Computed values

compound  system  functional  remark  result
reactant complex of the gas-phase protolysis Rh(EtCp)(chd) + HCOOH → Rh(HCOO)(chd) + EtCpH  singlet; EtCpH: 1-ethylcyclopentadiene, chd: 1,3-cyclohexadiene  ωB97X-D3(BJ)  -  entropy at 298 K and 1 bar relative to the separated reactants -156.5 J/(mol K); total Hirshfeld charge on the first reactant's atoms 0.05 e
product complex of the gas-phase abstraction Mo((CH3)3CN)2Cl2 + SiH3 → Mo((CH3)3CN)2Cl + SiH3Cl  doublet  ωB97X-D3(BJ)  -  entropy at 298 K and 1 bar relative to the separated reactants -139.4 J/(mol K); total Hirshfeld charge on the first reactant's atoms -0.16 e; net spin population on the first reactant's atoms 0.98
Mo(C6H6)(CO)2···SiH2Cl2 precursor complex on the gas-phase oxidative-addition pathway to MoH(SiHCl2)(C6H6)(CO)2  singlet  ωB97X-D3(BJ)  -  entropy at 298 K and 1 bar relative to the separated reactants -167.1 J/(mol K); Mo-Cl distance (additional bond between the two reactants) 2.58 Å; Mo-Cl Mayer bond order (additional bond between the two reactants) 0.37; total Hirshfeld charge on the first reactant's atoms -0.08 e
reactant adduct in the vapor-phase ligand-exchange step SiBr(CH3)3 + Al(CH3)3 → Si(CH3)4 + Al(CH3)2Br  singlet  ωB97X-D3(BJ)  -  entropy at 298 K and 1 bar relative to the separated reactants -156.0 J/(mol K); total Hirshfeld charge on the first reactant's atoms 0.26 e
reactant complex of the gas-phase silylation ScCp2Cl + Si2H6 → Sc(SiH3)Cp2 + SiH3Cl  singlet  ωB97X-D3(BJ)  -  entropy at 298 K and 1 bar relative to the separated reactants -175.4 J/(mol K); Sc-H distance (additional bond between the two reactants) 2.12 Å; Sc-H Mayer bond order (additional bond between the two reactants) 0.20; total Hirshfeld charge on the first reactant's atoms -0.02 e
the reactant complex of the gas-phase oxidative addition MoCl4 + SiHCl3 → MoH(SiCl3)Cl4  triplet  ωB97X-D3(BJ)  -  entropy at 298 K and 1 bar relative to the separated reactants -149.7 J/(mol K); Mo-Cl distance (additional bond between the two reactants) 2.74 Å; Mo-Cl Mayer bond order (additional bond between the two reactants) 0.32; total Hirshfeld charge on the first reactant's atoms -0.12 e; net spin population on the first reactant's atoms 1.98
reactant complex of the gas-phase protolysis Pt(CH3)(NH2)2Cp + NH3 → Pt(NH2)3Cp + CH4  singlet  ωB97X-D3(BJ)  -  entropy at 298 K and 1 bar relative to the separated reactants -146.7 J/(mol K); total Hirshfeld charge on the first reactant's atoms -0.22 e
intermediate of the gas-phase protolysis Ru(CH3)Cp(CO)2 + CH3CH2OH → Ru(CH3CH2O)Cp(CO)2 + CH4  singlet, in which the incoming O or N is bound to a CO's carbon, off the path  ωB97X-D3(BJ)  -  entropy at 298 K and 1 bar relative to the separated reactants -158.9 J/(mol K); Ru-H distance (additional bond between the two reactants) 1.89 Å; Ru-H Mayer bond order (additional bond between the two reactants) 0.18; C-O distance (additional bond between the two reactants) 1.38 Å; C-O Mayer bond order (additional bond between the two reactants) 0.91; total Hirshfeld charge on the first reactant's atoms 0.02 e
reactant complex of the gas-phase abstraction Ir(Me-amd)(CO)2 + CH3 → Ir(CH3NC(CH3)NCH2)(CO)2 + CH4  doublet; Me-amd: N,N'-dimethylacetamidinate  ωB97X-D3(BJ)  -  entropy at 298 K and 1 bar relative to the separated reactants -95.7 J/(mol K); total Hirshfeld charge on the first reactant's atoms 0.00 e; net spin population on the first reactant's atoms 0.03
the reactant complex of the gas-phase ligand exchange InCl3 + Si(CH3)3(N(CH3)2) → In(N(CH3)2)Cl2 + SiCl(CH3)3  singlet  ωB97X-D3(BJ)  -  entropy at 298 K and 1 bar relative to the separated reactants -194.5 J/(mol K); total Hirshfeld charge on the first reactant's atoms -0.31 e
Ru(CH2CHCH2)2···NH3 precursor complex on the gas-phase oxidative-addition pathway to RuH(CH2CHCH2)2(NH2)  singlet  ωB97X-D3(BJ)  -  entropy at 298 K and 1 bar relative to the separated reactants -144.6 J/(mol K); total Hirshfeld charge on the first reactant's atoms -0.21 e
product complex of the gas-phase abstraction Ni(tmeda)Cl2 + OH → Ni(CH3N(CH2)CH2CH2N(CH3)CH3)Cl2 + H2O  doublet; tmeda: tetramethylethylenediamine  ωB97X-D3(BJ)  spin-contaminated  entropy at 298 K and 1 bar relative to the separated reactants -151.2 J/(mol K); Ni-O distance (additional bond between the two reactants) 2.27 Å; Ni-O Mayer bond order (additional bond between the two reactants) 0.31; total Hirshfeld charge on the first reactant's atoms 0.10 e; net spin population on the first reactant's atoms 0.96
intermediate in the gas-phase ligand-exchange reaction Pt(CH2CHCH2)2 + GeH4 → PtH(CH2CHCH2) + GeH3CH2CHCH2  singlet, whose only reacting bonds are the old Pt-C and the new Pt-H  ωB97X-D3(BJ)  -  entropy at 298 K and 1 bar relative to the separated reactants -130.1 J/(mol K); Pt-Ge distance (additional bond between the two reactants) 2.41 Å; Pt-Ge Mayer bond order (additional bond between the two reactants) 0.82; total Hirshfeld charge on the first reactant's atoms 0.19 e
pre-reaction complex of the gas-phase protolysis Nb(NH2)2Cl3 + NH3 → Nb(NH2)3Cl2 + HCl  singlet  ωB97X-D3(BJ)  -  entropy at 298 K and 1 bar relative to the separated reactants -148.0 J/(mol K); total Hirshfeld charge on the first reactant's atoms -0.21 e
reactant complex of the gas-phase ligand exchange ScCp2Cl + Si2H6 → ScHCp2 + SiH3SiH2Cl  singlet  ωB97X-D3(BJ)  -  entropy at 298 K and 1 bar relative to the separated reactants -176.2 J/(mol K); Sc-Si distance (additional bond between the two reactants) 3.31 Å; Sc-Si Mayer bond order (additional bond between the two reactants) 0.15; total Hirshfeld charge on the first reactant's atoms -0.02 e
Nb(CH3O)4(HCHO)···OH product complex formed by gas-phase abstraction from Nb(CH3O)5 by atomic oxygen  triplet  ωB97X-D3(BJ)  -  entropy at 298 K and 1 bar relative to the separated reactants -123.6 J/(mol K); Nb-O distance (additional bond between the two reactants) 1.93 Å; Nb-O Mayer bond order (additional bond between the two reactants) 1.04; total Hirshfeld charge on the first reactant's atoms 0.39 e; net spin population on the first reactant's atoms 1.99
product complex of the gas-phase ligand exchange VOCl3 + Al(N(CH3)2)3 → VO(N(CH3)2)Cl2 + Al(N(CH3)2)2Cl  singlet  ωB97X-D3(BJ)  -  entropy at 298 K and 1 bar relative to the separated reactants -216.3 J/(mol K); V-N distance (additional bond between the two reactants) 2.07 Å; V-N Mayer bond order (additional bond between the two reactants) 0.68; total Hirshfeld charge on the first reactant's atoms -0.31 e
the product complex of the gas-phase ligand exchange TaHI4 + SiH4 → TaH2I3 + SiH3I  singlet  ωB97X-D3(BJ)  -  entropy at 298 K and 1 bar relative to the separated reactants -132.5 J/(mol K); total Hirshfeld charge on the first reactant's atoms -0.02 e
post-reaction complex of the ligand exchange MoO2F2 + TiCl4 → MoO2ClF + TiCl3F in the gas phase  singlet  ωB97X-D3(BJ)  -  entropy at 298 K and 1 bar relative to the separated reactants -160.2 J/(mol K); O-Ti distance (additional bond between the two reactants) 1.92 Å; O-Ti Mayer bond order (additional bond between the two reactants) 0.63; total Hirshfeld charge on the first reactant's atoms 0.03 e
the reactant complex of the gas-phase abstraction Pt(CH3)2(cod) + O → Pt(CH2)(CH3)(cod) + OH  triplet; cod: 1,5-cyclooctadiene  ωB97X-D3(BJ)  -  entropy at 298 K and 1 bar relative to the separated reactants -116.4 J/(mol K); Pt-O distance (additional bond between the two reactants) 2.10 Å; Pt-O Mayer bond order (additional bond between the two reactants) 0.74; total Hirshfeld charge on the first reactant's atoms 0.28 e; net spin population on the first reactant's atoms 0.72
the reactant complex of the gas-phase oxidative addition RhCl(PF3) + HBr → RhHBrCl(PF3)  triplet  ωB97X-D3(BJ)  -  entropy at 298 K and 1 bar relative to the separated reactants -119.7 J/(mol K); total Hirshfeld charge on the first reactant's atoms -0.10 e; net spin population on the first reactant's atoms 1.91
reactant complex of the gas-phase addition MoO2(acac)2 + BH3 → MoH(O)(BH2O)(acac)2  singlet; acac: acetylacetonate  ωB97X-D3(BJ)  -  entropy at 298 K and 1 bar relative to the separated reactants -146.0 J/(mol K); total Hirshfeld charge on the first reactant's atoms 0.38 e
the reactant complex of the gas-phase ligand exchange MoH2Cp2 + Al(N(CH3)2)3 → MoH(N(CH3)2)Cp2 + AlH(N(CH3)2)2  singlet  ωB97X-D3(BJ)  -  entropy at 298 K and 1 bar relative to the separated reactants -181.4 J/(mol K); Mo-Al distance (additional bond between the two reactants) 3.01 Å; Mo-Al Mayer bond order (additional bond between the two reactants) 0.39; H-Al distance (additional bond between the two reactants) 2.24 Å; H-Al Mayer bond order (additional bond between the two reactants) 0.18; total Hirshfeld charge on the first reactant's atoms 0.37 e
intermediate of the gas-phase protolysis Pt(CH3)3Cp + HI → Pt(CH3)2CpI + CH4  singlet, whose only reacting bonds are the old Pt-C and the new H-C  ωB97X-D3(BJ)  -  entropy at 298 K and 1 bar relative to the separated reactants -143.5 J/(mol K); Pt-H distance (additional bond between the two reactants) 1.89 Å; Pt-H Mayer bond order (additional bond between the two reactants) 0.20; total Hirshfeld charge on the first reactant's atoms 0.65 e
reactant-side complex on the gas-phase abstraction pathway from RhH(CO)4 + Cl to Rh(CO)4 + HCl  doublet  ωB97X-D3(BJ)  -  entropy at 298 K and 1 bar relative to the separated reactants -80.4 J/(mol K); Rh-Cl distance (additional bond between the two reactants) 2.39 Å; Rh-Cl Mayer bond order (additional bond between the two reactants) 0.78; total Hirshfeld charge on the first reactant's atoms 0.39 e; net spin population on the first reactant's atoms 0.96
product complex of the gas-phase protolysis W((CH3)3CN)2(N(CH3)2)2 + HI → W((CH3)3CN)2(N(CH3)2)I + HN(CH3)2  singlet  ωB97X-D3(BJ)  -  entropy at 298 K and 1 bar relative to the separated reactants -183.2 J/(mol K); total Hirshfeld charge on the first reactant's atoms 0.14 e
exit-channel complex of the protolysis Pt(CH2CHCH2)2(g) + HI(g) → Pt(CH2CHCH2)I(g) + CH3CHCH2(g)  singlet  ωB97X-D3(BJ)  -  entropy at 298 K and 1 bar relative to the separated reactants -127.9 J/(mol K); total Hirshfeld charge on the first reactant's atoms 0.27 e
post-reaction complex of the ligand exchange WOF4 + SiH2I2 → WOF3I + SiH2FI in the gas phase  singlet  ωB97X-D3(BJ)  -  entropy at 298 K and 1 bar relative to the separated reactants -152.2 J/(mol K); total Hirshfeld charge on the first reactant's atoms -0.13 e
the product complex of the gas-phase reaction Hf(CH3)2Cp2 + SiH(NH2)3 → HfH(CH3)2Cp + Si(NH2)3(cyclo[CHCHCHCHCH])  singlet; second reactant: a molecular model of a hydride on nitride; surface modeled: silicon nitride  ωB97X-D3(BJ)  -  entropy at 298 K and 1 bar relative to the separated reactants -181.3 J/(mol K); Hf-Si distance (additional bond between the two reactants) 3.07 Å; Hf-Si Mayer bond order (additional bond between the two reactants) 0.16; Hf-N distance (shorter additional bond between the two reactants) 2.43 Å; Hf-N Mayer bond order (shorter additional bond between the two reactants) 0.34; Hf-N distance (longer additional bond between the two reactants) 2.49 Å
the product complex of the gas-phase ligand exchange ZrCl4 + Ga(CH3)3 → Zr(CH3)Cl3 + Ga(CH3)2Cl  singlet  ωB97X-D3(BJ)  -  entropy at 298 K and 1 bar relative to the separated reactants -149.5 J/(mol K); Cl-Ga distance (additional bond between the two reactants) 2.39 Å; Cl-Ga Mayer bond order (additional bond between the two reactants) 0.45; total Hirshfeld charge on the first reactant's atoms -0.07 e
post-reaction complex of the ligand exchange InH2(CH3) + BH3 → InH3 + BH2CH3 in the gas phase  singlet  ωB97X-D3(BJ)  -  entropy at 298 K and 1 bar relative to the separated reactants -155.8 J/(mol K); In-B distance (additional bond between the two reactants) 2.39 Å; In-B Mayer bond order (additional bond between the two reactants) 0.34; In-H distance (additional bond between the two reactants) 1.95 Å; In-H Mayer bond order (additional bond between the two reactants) 0.35; H-B distance (additional bond between the two reactants) 1.31 Å
reactant complex of the gas-phase oxidative addition Ru(dmbd)(CO)2 + HF → RuH(dmbd)F(CO)2  singlet; dmbd: 2,3-dimethylbutadiene  ωB97X-D3(BJ)  -  entropy at 298 K and 1 bar relative to the separated reactants -126.7 J/(mol K); total Hirshfeld charge on the first reactant's atoms -0.03 e